Calculated properties

Crystal & Symmetry & System & Functional & Remark & Result \\
\hline
bare Ru(10-10) & - & H2 adsorbed, 0.92 nm² cell & transition-state theory on optB88-vdW//r2SCAN+rVV10 & not checked against measurements; its electronic state is in doubt; r2SCAN+rVV10's magnetism here may be an artefact; the adsorbed molecule has a nearly broken bond & Arrhenius parameter E$_a$ of molecular desorption at 250 °C 0.47 eV; log10 of the molecular desorption rate constant in s⁻¹ at 150 °C 8.9; log10 of the molecular desorption rate constant in s⁻¹ at 250 °C 10.0; log10 of the molecular desorption rate constant in s⁻¹ at 350 °C 10.7; log10 of the molecular desorption rate constant in s⁻¹ at 450 °C 11.2 \\
clean Ir(111) & - & C atom (bonded to 3 F and C; C-F 1.34 to 1.35 Å, C-C 1.52 Å) of intact adsorbed hexafluoroacetylacetone (enol), coverage 0.98 per nm² & r2SCAN ΔSCF on r2SCAN+rVV10 geometries & not checked against measurements & core-level C 1s binding-energy shift (relative to C bonded to 3 F and C in gaseous Hhfac, 1.34, 1.34, 1.34 and 1.52 Å from its heavy neighbours, after adding the adsorbate-free surface's work function) -2.10 eV; initial-state part of the C 1s shift (relative to C bonded to 3 F and C in gaseous Hhfac, 1.34, 1.34, 1.34 and 1.52 Å from its heavy neighbours, after adding the adsorbate-free surface's work function) 0.08 eV; final-state (screening) part of the C 1s shift (relative to C bonded to 3 F and C in gaseous Hhfac, 1.34, 1.34, 1.34 and 1.52 Å from its heavy neighbours, after adding the adsorbate-free surface's work function) -2.18 eV \\
amorphous In-Ga-Zn oxide (In:Ga:Zn = 4:2:3) & - & Zn atom (bonded to 5 O at 1.94 to 2.20 Å), defect-free, quenched sample 5 & HSE06 on r2SCAN geometries & such values missed their lab check; a learned potential made the glass & C_Q (e²qQ/h) of ⁶⁷Zn -21.9 MHz \\
BaRu4Sb12 & Im-3 & r2SCAN structure & DFT (PBEsol) & - & ρλ at constant λ 54.0 ×10⁻¹⁶ Ω m² \\
TaCl5 adsorbed on α-cristobalite SiO2(101) with 4.9 Si-CH3 per nm² & - & coverage 0.61 per nm², intact & r2SCAN+rVV10 & - & net QTAIM charge of the adsorbate -0.02 e; adsorbate-induced shift of the vacuum level 0.06 eV \\
gaseous RhI(CO)2 & - & name: dicarbonyliodorhodium & ωB97M-V//ωB97X-D3(BJ) & - & I 5p character of the orbital vacated on vertical ionization 84 %; Rh 4d character of the orbital vacated on vertical ionization 11 %; RMS radius of the orbital vacated by vertical ionization 1.9 Å \\
fluorine substituting for oxygen in amorphous indium zinc oxide with In:Zn = 1:5 & - & at an O site originally bonded to Zn at 1.90 Å, Zn at 1.91 Å, Zn at 1.92 Å, In at 2.30 Å, Fermi level at the conduction band minimum, against ½F2 and ½O2 & HSE06 hybrid DFT & a learned potential made the glass; not checked against measurements; one site in one model; may include the glass's own relaxation & ΔE$_f$ (charge +1) -0.66 eV \\
dissociative ionization of gaseous CoCl$_2$(PH$_3$) to CoCl$_2$⁺ + PH$_3$ + 2e⁻ by electron impact & - & - & B2GP-PLYP-D3(BJ)//ωB97X-D3(BJ) & not checked against measurements & reaction threshold energy from thermochemistry at 0 K 11.32 eV \\
polar orthorhombic (Pca21) Hf0.5Zr0.5O2 with Ce on 25% of the cation sites & - & stress-free, one quasi-random Hf12Zr12Ce8O64 cell & DFT-LDA & the polar phase is strongly distorted & one third of the trace of the static dielectric tensor at fixed strain 31.0; static dielectric tensor component ε$_{11}$ at fixed strain, with 1 along the long axis a 24.5; ε$_b$ at fixed strain (static) 29.7; static dielectric tensor component ε$_{33}$ at fixed strain, with 3 along the polar axis c 38.8 \\
the gas-phase dissociative electron attachment e⁻ + GeH2(tBu) → GeH2⁻ + tBu & - & - & PBE0-D3(BJ)//ωB97X-D3(BJ) & not checked against measurements & reaction threshold energy from thermochemistry at 0 K 0.63 eV \\
pseudomorphic Mo on Fe(100) & - & 3 monolayers & r2SCAN+rVV10 & - & E$_{vac}$ − E$_F$ 4.42 eV; d$_{min}$(first layer–Fe_sub) 2.56 Å; mean Bader charge per first-layer atom 0.11 e; abs(m$_s$) per atom in the topmost layer, Hirshfeld partitioning 0.04 Bohr magnetons; d-band center of the topmost atomic layer (E$_F$ = 0) -0.13 eV \\
the reaction CH2CHC* → CHCHC* + H* on Al/Sc-terminated Al3Sc(111) & - & - & rev-vdW-DF2 & this method missed its lab check & forward activation barrier from the adsorbed reactant 0.55 eV \\
C1 N1 Ti2 & No. 141 & copper diffusing interstitially, an ordered alloy & PBEsol on r2SCAN geometries & not checked against measurements & E$_m$ along [100] 1.50 eV; E$_m$ (3D) 1.63 eV; highest saddle-point energy along the Cu diffusion path relative to bulk Cu 8.13 eV \\
the gas-phase reaction AsH → As + H & - & - & r2SCAN-D4//PBE0-D3(BJ) & - & bond dissociation enthalpy, ΔH_298 278.3 kJ mol⁻¹ \\
Si-Si bond oxidation by Cl$_2$ in water (silicon cluster model Si(SiH$_3$)F$_2$-SiH$_3$) & - & 3 further explicit waters, etchant at 1 mol/L, multistep oxidation & DLPNO-CCSD(T)/CBS//B3LYP-D4 plus ωB97M-V/SMD solvation & this method missed its lab check & activation free energy at 25 °C (largest rise from the reactants or any earlier minimum) 81.1 kJ mol⁻¹; base-10 logarithm of the per-bond Eyring rate in s⁻¹ at 25 °C and an etchant concentration of 1 mol L⁻¹ -1.4 \\
Hf1 O2 & No. 14 & baddeleyite structure, axes a < b < c, β = 100°, in shear on (011) along [100], other stresses relaxed & r2SCAN meta-GGA & past the peak, where the crystal may have given way & shear-induced dilatation at 12.2% shear strain 1.2 % \\
Li adatom defect in free-standing monolayer WS$_2$ (2H phase) & - & - & HSE06 hybrid DFT & such sites, shapes and spins missed their lab check & total spin magnetisation (q = +1) 0.0 Bohr magnetons; d$_{NN}$(Li–S), q = +1 2.41 Å; h_Li above the outer atomic plane (q = +1) 1.54 Å; Bader charge of the Li atom in charge state +1 0.91 e \\
AlH(N(CH3)2)2 adsorbed on Al/Co-terminated CoAl(110) & - & - & optB88-vdW//rev-vdW-DF2 & the same calculation in rev-vdW-DF2 missed its lab check on binding energies; some starts fell apart, so it may be short-lived & adsorption Gibbs free energy ΔG$_{ads}$(T, p) at T = 200 °C and p = 10 Pa, harmonic approximation -1.76 eV; adsorption Gibbs free energy ΔG$_{ads}$(T, p) at T = 300 °C and p = 10 Pa, harmonic approximation -1.45 eV; adsorption Gibbs free energy ΔG$_{ads}$(T, p) at T = 400 °C and p = 10 Pa, harmonic approximation -1.15 eV \\
interstitial O$_2$ molecule in a-InGaZnO of composition In:Ga:Zn = 10:1:1 & - & - & r2SCAN meta-GGA & a learned potential made the glass; not checked against measurements, and a related check on crystals missed & site-to-site spread (1σ) in the 0/-2 transition level for sites next to voids 0.19 eV; site-to-site spread (1σ) in the 0/-1 transition level for sites next to voids 0.12 eV; site-to-site spread (1σ) in the -1/-2 transition level for sites next to voids 0.33 eV \\
monoclinic P21/c HfO$_2$ with 12.5% cation-site In doping and 3.12% of O sites vacant for charge compensation & - & stress-free, one quasi-random Hf28In4O62 cell & DFT (PBEsol) & not checked against measurements & energy relative to the polar orthorhombic Pca2_1 phase -52.0 meV per formula unit \\
F-precovered Mo(110) (10.7 × 10¹⁴ F cm⁻²): H$_2$* → 2 H* & - & 1.12 nm² cell & rev-vdW-DF2 & not checked against measurements; an adsorbed state may be short-lived; the layer has a lower arrangement that the search missed & ΔE$_{rxn}$ (species adsorbed separately) -0.84 eV \\
NO/Rh(111), clean surface & - & coverage 1.01 per nm², intact & r2SCAN+rVV10 & - & shortest interfacial N-Rh bond, adsorbate N to substrate Rh 2.00 Å; largest change in N-O bond length on adsorption 0.055 Å \\
F-substituted TaSi$_2$(10-12) (Si-terminated, one Si → F, site depth 4.2 Å) & - & - & BEEF-vdW on rescaled rev-vdW-DF2 geometries & the same calculation in rev-vdW-DF2 missed its lab check on pure metals & ΔE for host + HF(g) → host with F replacing one Si + ½ H$_2$(g) + Si(s) 3.18 eV \\
N at the S site of a free-standing 2H-phase Janus WSSe monolayer & - & - & HSE06 hybrid DFT & such sites, shapes and spins missed their lab check & total spin magnetisation (q = +1) 0.0 Bohr magnetons; d$_{NN}$(N–W), q = +1 1.98 Å; Bader charge of the N atom in charge state +1 -1.26 e; total spin magnetisation (q = 0) 1 Bohr magnetons; d$_{NN}$(N–W), q = 0 2.00 Å; Bader charge of the N atom in charge state 0 -1.26 e \\